Formula & Space group & System & Method & Remark & Result \\
\hline
In$_2$O$_3$ in its bulk form & Ia-3 & etch reaction 1/2 In2O3(s) + 3 HCl(g) + 2 CO(g) → InCl3(CO)2(g) + 1.5 H2O(g) & r²SCAN+rVV10 & - & overall reaction energy per atom removed -0.79 eV \\
hydroxylated α-cristobalite SiO$_2$(101) with 4.9 single silanols per nm² & - & reaction O-Hf(C5H5)(NMe2)2* + H2O2 → O-Hf(C5H5)(NMe2)(OOH)* + HNMe2 (co-reactant's ligand exchange; following O-H* + HfCp(NMe2)3 → O-Hf(C5H5)(NMe2)2* + HNMe2; the grafted Hf is bonded to one O of the surface), 1.63 nm² surface cell & r²SCAN+rVV10 & - & Bader charge of reacting Hf (TS) 2.50 e; Bader charge of reacting N (TS) -1.26 e \\
TiSi$_2$ & Fddd & F hopping between interstitial positions, a < b < c, along [100], the fastest diffusion direction & PBEsol + harmonic transition-state theory on rescaled r²SCAN geometries and vibrations & not checked against measurements; most of the impurity would be trapped at vacancies, so a measured diffusivity would be lower & common logarithm of the diffusion constant in m² s⁻¹ at 100 °C -10.7; common logarithm of the diffusion constant in m² s⁻¹ at 400 °C -9.0; common logarithm of the diffusion constant in m² s⁻¹ at 800 °C -8.1; activation energy for diffusion from the Arrhenius slope at 400 °C 0.32 eV; log₁₀ of the diffusivity prefactor in m²/s at 400 °C -6.6 \\
a-InGaZnO$_4$ & - & O atom (bonded to 2 Ga and 2 Zn; 3.87 Å from the defect) at an O vacancy (charge 0; the missing O was bonded to 2 Ga and 1 Zn; nearest metals Ga at 1.6 Å, Zn at 1.6 Å, Ga at 1.7 Å, Zn at 3.1 Å and In at 3.3 Å) & r2SCAN meta-GGA & such values missed their lab check; a learned potential made the glass & ¹⁷O quadrupole coupling C_Q (eQV_zz/h) -1.60 MHz; η$_Q$ 0.44 \\